Task: estimate the DFT-PBEsol result for the band of the bend of CH bonded to two C and Hf (mixed with the C-C stretch of CH bonded to two C and Hf; the 3rd highest in wavenumber of 5 such; 2 modes per cell) at the reacting site before the step O-Hf(C5H5)(OH)2* + H2O → O-Hf(OH)3* + CpH (earlier: HfCp(NMe2)3 binds at O-H and loses NMe2 as HNMe2, then H2O replaces the grafted group's NMe2 with OH, releasing HNMe2 (twice)) on α-cristobalite SiO2(101) with 4.9 single silanols per nm² (1.6 nm² cell) (remark: such values missed their lab check in r2SCAN+rVV10).
Answer: intensity-weighted mean harmonic frequency 1005 1/cm

Task: estimate the r²SCAN+rVV10 result for the band of the bend of SiH bonded to three Si (2 modes per cell) beside the reacting site before the step SbH3(g) → SbH2* + H* (at two bonded surface atoms (bare Si and bare Si)) on otherwise H-covered Si(110) (1.3 nm² cell).
Answer: intensity-weighted mean harmonic frequency 624 1/cm and harmonic freq. (deuterated, H → D) 467 1/cm